DFT results

crystal, space group, system, functional, remark, result
tetragonal RuNi8, "I4/mmm, No. 139", -, DFT (PBEsol), -, bulk modulus 235 GPa
rhombohedral Y2Sc4InN7, "R-3m, No. 166", "neutral V_Sc defect (site 2 of 2), pure-element reservoirs, 42-atom supercell", DFT (PBEsol), doubtful, formation energy 9.61 eV
orthorhombic ZrMoSi, "Pnma, No. 62", "Au_Mo defect, Au doping level: 25%", DFT (r2SCAN), -, lattice constant a 6.975 Å; lattice constant b 3.614 Å; lattice constant c 8.096 Å; mean distance from the doped site to its 6 nearest neighbours 2.712 Å; change in volume per atom 0.793 %
(110)-oriented cubic TiWMoAl surface, "F-43m, No. 216", 6.6 Å thick, SOGGA, -, density of states within about 0.2 eV of the Fermi level 0.902 states/eV per atom
(100)-oriented tetragonal SrCoSi surface, "P4/nmm, No. 129", 3.9 Å thick, DFT (PBEsol), -, density of states within about 0.2 eV of the Fermi level 0.784 states/eV per atom
rhombohedral In3FeIr4O14, "R-3m, No. 166", -, DFT (PBEsol), -, mean distance to the nearest neighbour 1.989 Å; lattice constant a 7.034 Å; lattice constant c 17.13 Å; mean distance from In to its 8 nearest neighbours 2.343 Å
tetragonal ScNbSi, "I4/mmm, No. 139", -, rev-vdW-DF2, -, density of states within about 0.4 eV of the Fermi level 0.883 states/eV per atom
monoclinic TiMnO4, "P21/c, No. 14", "neutral Ti_Mn defect, pure-element reservoirs, 36-atom supercell", BEEF-vdW, doubtful: it includes the strain energy of another functional's geometry, formation energy -3.84 eV
trigonal NiPtBi2, "P-3m1, No. 164", -, vdW-DF-C09, -, density of states within about 0.2 eV of the Fermi level 0.565 states/eV per atom; mean Fermi velocity 7.316 10⁵ m/s; shear modulus (Hill average) 33.91 GPa; Young's modulus (Hill average) 92.07 GPa; elastic constant C11 141.7 GPa; elastic constant C12 87.80 GPa
monoclinic AlGaSeSTe, "Cc, No. 9", -, SevenNet-0 (machine-learned potential), -, formation energy -0.70 eV/atom
monoclinic ordered MoAs0.25P0.75, "Pm, No. 6", -, MACE-MPA-0 (machine-learned potential), -, formation energy -0.53 eV/atom
orthorhombic Rb2TeSe2, "Cmc21, No. 36", -, PET-OMat-S (machine-learned potential), -, shear modulus (Hill average) 7.45 GPa; Young's modulus (Hill average) 18.97 GPa; Poisson's ratio (Hill average) 0.273; longitudinal speed of sound in a polycrystal 2.420 km/s; transverse speed of sound in a polycrystal 1.353 km/s; elastic Debye temperature 134.3 K